Simulation summary

GeBr4 [I-42m]
functional: GLLB-SC
computed band gap: 5.28 eV

post-perovskite calcium stannate, +1% uniaxial strain along [100]
functional: DFT-PBEsol
static dielectric constant: 14.0
observed: unstrained CaSnO3 (perovskite, Pnma): static permittivity 14 (ceramic, 293 K, at 1 MHz)

KMgAgTe2 [I-4m2]
functional: DFT (r2SCAN)
remark: without LO-TO splitting
ω_max(Γ): 254 cm^-1

V6Mo3MnCr2 [Cmmm], -1.2% uniaxial strain along [010]
functional: DFT (r2SCAN)
distance from manganese to the furthest atom in its first coordination sphere: 2.551 Å
average lateral strain: 0.506 %

AuPt2Zn [P4/mmm]
functional: DFT (r2SCAN)
remark: without LO-TO splitting
ω_max(Γ): 181 cm^-1

GaAl2P2As [P3m1], +2.25% biaxial strain in the (0001) plane
functional: hybrid DFT (HSE06)
computed band gap: 2.08 eV

RuPtO4 [Cmmm], at 4 GPa
functional: hybrid DFT (HSE06)
remark: doubtful: the run may have ended in a false, metastable or unconverged electronic or spin state
wavenumber of the lowest-lying optical phonon at the Brillouin zone centre (negative if imaginary): -1301 cm^-1

Hf2Ti4CN5 [P3m1]
functional: r2SCAN+rVV10
electronic DOS in a window of about ±0.4 eV centered on the Fermi energy: 0.350 states/eV per atom